{"compound": "NaGeP", "space_group": "P3m1", "system": "neutral Ge vacancy, 72-atom cell, from the pure elements", "method": "SevenNet-l3i5+D3(BJ) (machine-learned potential)", "energy of formation [eV]": 1.32}
{"compound": "Sn3GeSi2", "space_group": "Cm, monoclinic", "system": "neutral Ge-on-Sn antisite (next to 1 Ge and 3 Sn), 36-atom supercell, referenced to the pure elements", "method": "DFT (r2SCAN)", "energy of formation [eV]": -0.02}
{"compound": "BaAu11Zn", "space_group": "P-1", "system": "neutral N interstitial, 26-atom cell, from the pure elements", "method": "AM05", "remark": "doubtful: it includes the strain energy of another functional's geometry", "energy of formation [eV]": 2.11}
{"compound": "WTaSe4", "space_group": "Pmma, orthorhombic", "system": "neutral W-on-Se antisite (next to 2 Ta and 1 W), 24-atom supercell, referenced to the pure elements", "method": "r2SCAN+rVV10", "energy of formation [eV]": 4.73}
{"compound": "AlTa8", "space_group": "I4/mmm, tetragonal", "system": "neutral Ta vacancy (next to 2 Al and 12 Ta), 27-site supercell, μ_Al at the Al-rich limit", "method": "DFT (r2SCAN)", "energy of formation [eV]": 2.80}
{"compound": "In7P2Sb5", "space_group": "Cm", "system": "neutral In-on-Sb antisite (site 4 of 5), 42-atom cell, from the pure elements", "method": "MS1", "remark": "doubtful: it includes the strain energy of another functional's geometry", "energy of formation [eV]": 1.32}
{"compound": "Sc4SiTe3", "space_group": "P2/c, monoclinic", "system": "neutral Si vacancy, 32-atom supercell, referenced to the pure elements", "method": "hybrid DFT (HSE06)", "remark": "doubtful: it includes the strain energy of another functional's geometry", "energy of formation [eV]": 3.51}
{"compound": "Al3Mn4Ti2", "space_group": "P-3m1, trigonal", "system": "neutral Ti-on-Al antisite (next to 8 Mn and 6 Ti), 36-atom supercell, referenced to the pure elements", "method": "DFT (PBEsol)", "energy of formation [eV]": 0.33}